formula; system; theory; remark; change in the slab's outward dipole per simulation cell from the unreacted surface to the products before desorption [e Å]
Si(100)-(2×1), with one F on each dimer atom; "etch step (*Si)2(*SiF)SiF + HF(g) → (*Si)(*SiF)SiF2 + *SiH (HF breaking the Si-Si back bond; doped with As; As in place of a subsurface Si, two bonds from the site), 1.18 nm² cell"; r²SCAN+rVV10; "a state is metallic, and so sensitive to the k-mesh; for very heavy doping, and the dopant's effect is uncertain by about 0.1 eV"; -0.01
α-cristobalite SiO2(101) surface with 4.9 single silanols/nm²; etch step (*O)3Si(OH) + HCOOH(g) → (*O)2Si(OCHO)(OH) + *OH (HCOOH breaking the Si-O back bond), 1.63 nm² supercell; r²SCAN+rVV10; -; 0.21